{"compound": "HfTeSCl2", "space_group": "Cm", "method": "DFT (r2SCAN)", "calculated band gap Eg [eV]": 0.70}